Q: What does DFT-r2SCAN give for TlPr₂MnTe₅ (space group P1̄)?
A: The atomic volume is 33.0 Å³/atom.

Q: What does DFT-r2SCAN give for LiCaP (space group Pnma)?
A: The atomic volume is 19.0 Å³/atom.

Q: What does DFT-r2SCAN give for LaCu2InO5 (space group P-1)?
A: The atomic volume is 13.5 Å³/atom.

Task: estimate the DFT-r2SCAN result for Mn₃FeGe₃ (space group Cmcm).
Answer: atomic volume 14.6 Å³/atom